Calculated properties

Calculations on Rh2AgCu3 [P4/mmm] with DFT-HSE06 (remark: doubtful; without LO-TO splitting) yield a highest zone-center phonon of 228 cm-1.

With r2SCAN+D3(BJ), we obtain for SrGa2H6 [R3m] a formation energy of -0.1 eV/atom.